Compound	Space group	Case	Method	Remark	Result
excess Re atom in non-crystalline Ta39Al14N47	-	relaxed from the largest voids, mean over sites	DFT (r2SCAN)	a learned potential made the glass	Bader charge of Re (at rest) -0.26 e; Bader volume of Re (at rest) 18.7 Å³; magnetic moment of Re (at rest) 0 μB; distance from Re to its nearest atom (at rest) 2.03 Å
Re adatom on free-standing 1H-WS2 monolayer with a WS_6 vacancy, one W removed with all six nearest S	-	where it lands	r²SCAN+rVV10	-	Bader charge of Re -0.15 e; Hirshfeld moment of Re 1.84 μB; net spin moment 1 μB; shortest Re-W distance 2.92 Å
trinickel silicide	Pm-3m, no. 221	one excess Re atom, having taken the site of one Ni, which it pushed off	DFT (r2SCAN)	-	Bader charge of Re 0.06 e; magnetic moment of Re 0.55 μB; relaxation volume 24.4 Å³; shortest Re-Ni distance 2.52 Å; shortest Re-Si distance 2.57 Å
hafnium diboride	P6/mmm, no. 191	substitutional Re on the Hf site	DFT (r2SCAN)	-	Bader charge of Re 0.48 e; magnetic moment of Re 0 μB; relaxation volume -4.8 Å³; shortest Re-B distance 2.49 Å; shortest Re-Hf distance 3.13 Å
palladium silicide	P-62m, no. 189	Re interstitial migration	DFT (r2SCAN)	-	Bader charge of Re (in the lowest state) -0.36 e; magnetic moment of Re (in the lowest state) 0 μB; relaxation volume (in the lowest state) 19.3 Å³; shortest Re-Si distance (in the lowest state) 2.39 Å; shortest Re-Pd distance (in the lowest state) 2.87 Å